DFT results

At the BEEF-vdW level, AlGaYb [P63mc] shows a net magnetization of 0.00 Bohr magnetons per atom. At the r2SCAN+rVV10 level, Zr2Al4C5 [R-3m] shows a net magnetization of 0.00 Bohr magnetons per atom. At the DFT (r2SCAN) level, rock-salt lutetium bismuthide shows a net magnetization of 0.00 Bohr magnetons per atom. According to vdW-DF-cx, ZrBrCl [P-3m1] has a net magnetization of 0.00 Bohr magnetons per atom. According to DFT (r2SCAN), Ga2Zn [P4/mmm] has a net magnetization of 0.00 Bohr magnetons per atom. According to DFT (r2SCAN), CrSeBr (chromium selenide bromide) [P42/mmc] (remark: the magnetic order is undecided) has a net magnetization of 1.00 Bohr magnetons per atom. According to r2SCAN+rVV10, IrY2LaI3 [P21/m] has a net magnetization of 0.00 Bohr magnetons per atom. According to DFT (r2SCAN), Nb3GaB4 [R-3m] has a net magnetization of 0.00 Bohr magnetons per atom. At the DFT (r2SCAN) level, ordered Mg2.5Hg1.5Ga [P4/mmm] shows a net magnetization of 0.00 Bohr magnetons per atom. At the DFT (r2SCAN) level, LiCs6O2 [Cmmm] shows a net magnetization of 0.04 Bohr magnetons per atom. According to DFT-PBEsol, PtLi2O2 [Immm] has a net magnetization of 0.00 Bohr magnetons per atom. According to DFT (r2SCAN), CsCl-type CdHo (remark: 4f moments left out) has a net magnetization of 0.00 Bohr magnetons per atom.